Computed values

Q: What does HSE06 hybrid DFT give for the (010) AuAsTe surface (Cm) (6.0 Å slab)?
A: The calculated VBM–CBM gap is 0.22 eV.